Simulation summary

We ran PBEsol ΔSCF on r2SCAN+rVV10 geometries on a surface Ni atom (bonded to 6 Al and 4 Ni, and to Cl of the adsorbate; 0.2 Å below the adsorbate-free surface's top heavy atom; one of 2 alike) beside reacted SiHCl3 (split into Cl2HSi (on Ni) and Cl (on Al and Ni)) on pristine NiAl(110) (adsorbate coverage of 1.08 per nm²) (remark: its lab check passed, but had no case like this; other products may be lower) and found that its Ni 2p3/2 core-electron binding energy (CEBE) from E_F on a scale anchored to one measured line is 852.45 eV and its Ni 2p3/2 chemical shift referenced to the substrate's own Ni 2p3/2 line is -0.42 eV.

We ran PBEsol ΔSCF on r2SCAN+rVV10 geometries on a surface Ni atom (bonded to 5 Si, and to In of the adsorbate; 0.1 Å below the adsorbate-free surface's top heavy atom) beside intact adsorbed InMe3 on clean NiSi(010) surface (indexed in Pnma with b as the shortest axis) (adsorbate coverage of 0.89 per nm²) (remark: its lab check passed, but had no case like this; the thin slab distorts; the surface is metastable, as it has a lower form; partly dissociated, with a bond stretched by over 18%; its calibration, in a metal, may not carry over; at best metastable, as a reacted form is lower) and found that its Ni 2p3/2 core-electron binding energy (CEBE) from E_F on a scale anchored to one measured line is 853.13 eV.